DFT results

Within PBE0-D3(BJ), gaseous HfBr(NMe2)3 is found to have a r(Hf-Br) between the central atom and the ligand of 2.546 Å, a r(Hf-N) between the central atom and the ligand of 2.007 Å, a q(Hf) of the central atom, IAO of 1.27 e and a net Bader charge on the Hf center of 2.38 e.
Within ωB97X-D3(BJ), gaseous HfBr(NMe2)⁺ (doublet, cation of: bromo(dimethylamido)hafnium) is found to have a distance between Hf and Br of 2.404 Å, a distance between Hf and N of 1.932 Å and an angle Br-Hf-N of 110 degrees.
Within PBE0-D3(BJ), gaseous HfBr2 is found to have a r(Hf-Br) between the central atom and the ligand of 2.460 Å, a q(Hf) of the central atom, IAO of 0.67 e and a net Bader charge on the Hf center of 1.31 e.